Calculated properties

When an α-In2Se3-type single layer of AlGaSeTe2 whose five atomic planes run Te, Al, Se, Ga, Te from the bottom up (the polar form is the one with its fourfold metal below, lowest form kept from a search in a 1×1 cell, on the polar form's lattice, space group P3m1) is calculated with r²SCAN+rVV10 (remark: not checked against measurements; the polar form is unstable; only roughly relaxed, and may have returned to the polar or another known form), the magnitude of the electrostatic potential step across it is 1.45 V and the thickness between its outer atomic planes is 6.47 Å.